Calculations on orthorhombic NbVP (210) in Pnma, orthorhombic with DFT-r2SCAN yield a surface energy γ of 1.95 J m⁻².

Calculations on orthorhombic La₄Co₃O₉ (011) in Pnma, orthorhombic with DFT-r2SCAN yield a surface energy γ of 1.15 J m⁻².

With DFT-r2SCAN, we obtain for trigonal Nb₅Sn (01-11) in P-3m1, trigonal a surface energy γ of 2.15 J m⁻².

Calculations on orthorhombic BaY₂NiO₅ (110) in Immm, orthorhombic with DFT-r2SCAN yield a surface energy γ of 1.00 J m⁻².

With DFT-r2SCAN, we obtain for monoclinic Hf₂Co₃Ni₄ (001) in C2/m, monoclinic a surface energy γ of 2.29 J m⁻².

With DFT-r2SCAN, we obtain for orthorhombic Hf₄Rh₅Ir (010) in Cmmm, orthorhombic a surface energy γ of 1.60 J m⁻².

With DFT-r2SCAN, we obtain for cubic RuSeS (110) in P2₁3, cubic a surface energy γ of 1.42 J m⁻².

Calculations on orthorhombic BaCaSb₃ (301) in Pnna, orthorhombic with r²SCAN+rVV10 yield a surface energy γ of 0.48 J m⁻².

With DFT-r2SCAN, we obtain for hexagonal NbReSi (10-10) in P-62m, hexagonal a surface energy γ of 2.72 J m⁻².

Calculations on the (11-2) surface of TbCuW2O8 in P-1 with DFT-r2SCAN (remark: perhaps lowered by a distortion) yield a surface energy γ of 0.69 J m⁻².

With DFT-r2SCAN, we obtain for tetragonal MnFe₃Al₄ (112) in P4/mmm, tetragonal a surface energy γ of 1.90 J m⁻².

With DFT-r2SCAN, we obtain for tetragonal HfZnAl₂ (111) in P4/mmm, tetragonal a surface energy γ of 1.66 J m⁻².

With DFT-r2SCAN, we obtain for the (010) surface of LaYO2(O2) in Cm a surface energy γ of 1.13 J m⁻².

Calculations on the (11-1) surface of K3BP2 in C2/c with DFT-r2SCAN yield a surface energy γ of 0.25 J m⁻².

With DFT-r2SCAN, we obtain for cubic SrGdRh₄ (111) in F-43m, cubic a surface energy γ of 1.48 J m⁻².

Calculations on monoclinic MgP₄ (111) in P2₁/c, monoclinic with DFT-r2SCAN (remark: may be polar) yield a surface energy γ of 0.82 J m⁻².

With r²SCAN+U, we obtain for orthorhombic CuNiMnO₄ (001) in Imma, orthorhombic a surface energy γ of 1.19 J m⁻².

Calculations on orthorhombic CdBeTe₂ (010) in Pna2₁, orthorhombic with r²SCAN+rVV10 yield a surface energy γ of 0.41 J m⁻².

Calculations on tetragonal Pt₈Te (101) in I4/mmm, tetragonal with DFT-r2SCAN yield a surface energy γ of 1.21 J m⁻².

Calculations on hexagonal NiCu₁₅ (20-21) in P-6m2, hexagonal (spin polarisation off) with DFT-r2SCAN yield a surface energy γ of 1.73 J m⁻².

Calculations on orthorhombic Pd₄SiSb (210) in Pnma, orthorhombic with DFT-r2SCAN yield a surface energy γ of 1.03 J m⁻².

With DFT-r2SCAN, we obtain for rhombohedral Mn₃Co₄Si (01-15) in R-3m, rhombohedral a surface energy γ of 2.58 J m⁻².

With DFT-r2SCAN, we obtain for cubic Ti₂MoPb (331) in Fm-3m, cubic a surface energy γ of 1.55 J m⁻².

With DFT-r2SCAN, we obtain for monoclinic SrCaLaBiO₆ (11-2) in Pc, monoclinic (remark: may be polar) a surface energy γ of 1.16 J m⁻².

With DFT-r2SCAN, we obtain for tetragonal NdAlGe (112) in I4₁md, tetragonal a surface energy γ of 0.98 J m⁻².

With DFT-r2SCAN, we obtain for monoclinic Cu₂HgSnTeSe₃ (110) in Cm, monoclinic a surface energy γ of 0.34 J m⁻².

With DFT-r2SCAN, we obtain for rhombohedral Bi₁₅Sc₁₆TaS₄₈ (0001) in R3, rhombohedral a surface energy γ of 0.48 J m⁻².

With r²SCAN+U+rVV10, we obtain for orthorhombic MnMoTeO₆ (001) in P2₁2₁2, orthorhombic a surface energy γ of 0.28 J m⁻².

Calculations on the (101) surface of Dy2Ni3Si5 in Ibam (no spin) with DFT-r2SCAN yield a surface energy γ of 1.51 J m⁻².

Calculations on monoclinic Th₅Rh₂ (31-1) in C2/c, monoclinic with DFT-r2SCAN yield a surface energy γ of 1.28 J m⁻².

Calculations on cubic LaIn₃ (100) in Pm-3m, cubic with DFT-r2SCAN yield a surface energy γ of 0.81 J m⁻².

With DFT-r2SCAN, we obtain for orthorhombic Mg₄(CN₂)N₂ (103) in Pnma, orthorhombic (remark: perhaps lowered by a distortion) a surface energy γ of 1.33 J m⁻².